{"formula": "CaNi3CuB", "sg": "P6/mmm", "xc": "DFT (r2SCAN)", "lattice constant a [Å]": 5.054, "lattice constant c [Å]": 6.769}
{"formula": "Fe6PtPdNi4", "sg": "P4mm", "xc": "WC", "density of states within about 0.4 eV of the Fermi level [states/eV per atom]": 0.812, "spin polarisation near the Fermi level [%]": -40.94, "largest spin moment on one atom [μB]": 2.723}
{"formula": "Rb2K2BeAs2", "sg": "R-3m", "case": "(11-20) surface, 11.4 Å film", "xc": "hybrid DFT (HSE06)", "surface energy [J/m²]": 0.28}
{"formula": "YVO4", "sg": "I41/amd", "xc": "hybrid DFT (HSE06)", "lattice constant a [Å]": 7.122, "lattice constant c [Å]": 6.270, "density [g/cm³]": 4.258, "mean distance to the nearest neighbour [Å]": 1.800, "mean distance from V to its 4 nearest neighbours [Å]": 1.698, "experimental value": "a = 7.123, c = 6.291 Å (zircon), density 4.22 g/cm³ (298 K)"}
{"formula": "AgIn", "sg": "P6/mmm", "case": "neutral In antisite on the Ag site (In_Ag), in the indium-rich limit, using a cell of 36 atoms", "xc": "DFT-PBEsol", "remark": "doubtful", "defect formation energy [eV]": 0.53}
{"formula": "ScTi5Zn7", "sg": "R3m", "xc": "DFT (r2SCAN)", "remark": "doubtful", "energy of formation [eV per atom]": -0.25}
{"formula": "VSe2H", "sg": "R3m", "xc": "HSE12", "median energy of the optical transitions [eV]": 4.253}
{"formula": "Ba2Cu3AgO4", "sg": "C2/m", "xc": "SevenNet-0 (machine-learned potential)", "energy of formation [eV per atom]": -1.33}
{"formula": "Ga4AlPSb4", "sg": "Imm2", "case": "(100) face, 6.4 Å slab", "xc": "rev-vdW-DF2", "remark": "doubtful", "work function [eV]": 4.73}
{"formula": "AuAgCuIn3", "sg": "C2/m", "case": "neutral Au antisite on the Ag site (Au_Ag), supercell of 36 atoms", "xc": "DFT (r2SCAN)", "density of states within about 0.4 eV of the Fermi level [states/eV per atom]": 0.323}
{"formula": "Ta4MoSe10", "sg": "Cm", "case": "substitutional Sb on the Ta site (Sb_Ta) (site 3 of 4), 1 in every 12 substituted", "xc": "rev-vdW-DF2", "remark": "doubtful: it includes the strain energy of another functional's geometry", "substitution energy [eV]": 3.80}
{"formula": "TaNbMoP3", "sg": "Amm2", "case": "(010) surface, 4.9 Å film", "xc": "hybrid DFT (HSE06)", "remark": "doubtful: the cells may differ in a second way, such as a distortion that only some of them made, so their differences needn't come from the stated change", "work function [eV]": 4.44}
{"formula": "Ti5Mo", "sg": "P-1", "xc": "DFT (r2SCAN)", "volume [Å³ per atom]": 16.8}
{"formula": "Sr2MnO3Cl", "sg": "P4/nmm", "case": "(100) surface, 5.8 Å film", "xc": "hybrid DFT (HSE06)", "ionization potential [eV]": 4.38}
{"formula": "CsRu2As2", "sg": "I4/mmm", "xc": "r2SCAN+rVV10", "density of states within about 0.4 eV of the Fermi level [states/eV per atom]": 0.706}
{"formula": "Cu3Au-type Ni3Sn", "case": "substitutional Ta on the Sn site (Ta_Sn), 1 in every 8 substituted", "xc": "r2SCAN+SOC", "density of states within about 0.4 eV of the Fermi level [states/eV per atom]": 0.596}
{"formula": "Bi2S2Te", "sg": "R3m", "case": "freestanding sheet, layer count 1", "xc": "rev-vdW-DF2", "remark": "doubtful", "ionization potential [eV]": 6.51}
{"formula": "CaLaAsSe", "sg": "R3m", "case": "(11-20) face, 6.4 Å slab", "xc": "BEEF-vdW", "electron affinity [eV]": 3.35}
{"formula": "Nb2WTiC4", "sg": "R3m", "case": "(11-20) face, 4.6 Å slab", "xc": "DFT (r2SCAN)", "surface energy [J/m²]": 3.29}
{"formula": "LiSnBr3", "sg": "R3c", "case": "(11-20) face, 7.2 Å slab", "xc": "rev-vdW-DF2", "ionization potential [eV]": 6.43}
{"formula": "ZrMoN2", "sg": "P31m", "case": "(10-10) face, 6.0 Å slab", "xc": "HISS", "electron affinity [eV]": 3.05}
{"formula": "Tl4ZrTe4", "sg": "P-1", "xc": "SCAN0", "calculated band gap [eV]": 1.75}
{"formula": "NbNiAl2", "sg": "I-4m2", "xc": "PET-OMat-S (machine-learned potential)", "energy of formation [eV per atom]": -0.28}
{"formula": "LaPdSn2", "sg": "Cmcm", "case": "(100) face, 11.2 Å slab", "xc": "DFT (r2SCAN)", "mean distance to the nearest neighbour [Å]": 2.803, "distance between the film's outermost nuclei [Å]": 9.573, "shortest distance between two atoms [Å]": 2.580}